DFT results

* free pair of neutral manganese and gold atoms, different orbitals for different spins, lowest state found: scalar-relativistic r2SCAN N$_{α}$ − N$_{β}$ at R = 0.8 Å 2, N$_{α}$ − N$_{β}$ at R = 0.9 Å 2, N$_{α}$ − N$_{β}$ at R = 1 Å 2, N$_{α}$ − N$_{β}$ at R = 1.1 Å 2, N$_{α}$ − N$_{β}$ at R = 1.2 Å 2, N$_{α}$ − N$_{β}$ at R = 1.3 Å 4
* free pair of neutral titanium and yttrium atoms, different orbitals for different spins, lowest state found: scalar-relativistic r2SCAN N$_{α}$ − N$_{β}$ at R = 0.6 Å 1, N$_{α}$ − N$_{β}$ at R = 0.7 Å 1, N$_{α}$ − N$_{β}$ at R = 0.8 Å 1, N$_{α}$ − N$_{β}$ at R = 0.9 Å 1, N$_{α}$ − N$_{β}$ at R = 1 Å 3, N$_{α}$ − N$_{β}$ at R = 1.1 Å 3
* free pair of neutral oxygen and lead atoms, different orbitals for different spins, lowest state found: scalar-relativistic r2SCAN N$_{α}$ − N$_{β}$ at R = 0.5 Å 2, N$_{α}$ − N$_{β}$ at R = 0.6 Å 2, N$_{α}$ − N$_{β}$ at R = 0.7 Å 2, N$_{α}$ − N$_{β}$ at R = 0.8 Å 2, N$_{α}$ − N$_{β}$ at R = 0.9 Å 2, N$_{α}$ − N$_{β}$ at R = 1 Å 2
* free pair of neutral rubidium and molybdenum atoms, different orbitals for different spins, lowest state found: scalar-relativistic r2SCAN (remark: spin-contaminated, so the true ground state's may differ) N$_{α}$ − N$_{β}$ at R = 2.8 Å 5, N$_{α}$ − N$_{β}$ at R = 3 Å 5